{"compound": "Zr4RhIn", "space_group": "P4/mmm", "system": "neutral In vacancy (V_In)", "method": "r2SCAN meta-GGA", "change in net magnetic moment per vacancy [Bohr magnetons]": 3}